{"formula": "NbSnPt2S8", "sg": "P2/m, monoclinic", "xc": "r²SCAN+rVV10", "density of states within about 0.4 eV of the Fermi level [states/eV per atom]": 0.196, "shear modulus (Hill average) [GPa]": 29.58, "Young's modulus (Hill average) [GPa]": 72.56, "Poisson's ratio (Hill average)": 0.227}
{"formula": "In5SnSb2AsTe", "sg": "P1", "case": "+2% biaxial strain in the (001) plane", "xc": "HSE06", "calculated band gap [eV]": 0.00}
{"formula": "Hf5Al4", "sg": "P63/mcm", "xc": "vdW-DF3-opt2", "density of states within about 0.4 eV of the Fermi level [states/eV per atom]": 0.812}
{"formula": "Co6HfTiNbSi6", "sg": "Fmm2, orthorhombic", "xc": "PET-OMat-S (machine-learned potential)", "bulk modulus [GPa]": 187}
{"formula": "RuRh4Ni", "sg": "Amm2", "xc": "SevenNet-l3i5 (machine-learned potential)", "shear modulus (Hill average) [GPa]": 70.00, "Young's modulus (Hill average) [GPa]": 191.2, "Poisson's ratio (Hill average)": 0.366, "longitudinal speed of sound in a polycrystal [km/s]": 5.385, "transverse speed of sound in a polycrystal [km/s]": 2.476, "elastic Debye temperature [K]": 345.9}
{"formula": "Cu3Ag3In2", "sg": "R-3m, rhombohedral", "case": "-1.5% biaxial strain in the (10-10) plane", "xc": "r2SCAN", "volume [Å³/atom]": 16.1}
{"formula": "Ta3WC4", "sg": "Pm-3m", "xc": "RPA@r²SCAN", "energy of formation [eV/atom]": -0.49}
{"formula": "RuRh2In3", "sg": "I4/mmm, tetragonal", "case": "+0.75% biaxial strain in the (001) plane", "xc": "TM", "density of states within about 0.4 eV of the Fermi level [states/eV per atom]": 0.335}
{"formula": "Ga2AlNSb2", "sg": "P3m1, trigonal", "xc": "TPSS", "density of states within about 0.4 eV of the Fermi level [states/eV per atom]": 0.223}
{"formula": "CdHg4S2Se3", "sg": "Imm2, orthorhombic", "xc": "WC", "calculated band gap [eV]": 0.00}
{"formula": "Tl2PbBr4", "sg": "C2/m", "case": "-2.4% uniaxial strain along [100]", "xc": "r2SCAN", "hole mass (harmonic mean over directions) [m_e]": 0.454}
{"formula": "Sr3In2O6", "sg": "I4/mmm, tetragonal", "xc": "PBEsol", "median energy of the optical transitions [eV]": 7.128}
{"formula": "CsCl-type IrAl", "case": "+0.75% biaxial strain in the (111) plane", "xc": "optB88-vdW", "volume [Å³/atom]": 14.0}
{"formula": "LiY2RuO6", "sg": "C2/m, monoclinic", "case": "at 20 GPa", "xc": "PBEsol", "volume [Å³/atom]": 9.8}
{"formula": "ordered CdS0.6Se0.4", "sg": "Cm, monoclinic", "xc": "Stillinger-Weber (force field)", "volume [Å³/atom]": 25.9}
{"formula": "Pt2Cu7", "sg": "P-31m, trigonal", "xc": "SevenNet-l3i5 (machine-learned potential)", "bulk modulus [GPa]": 191}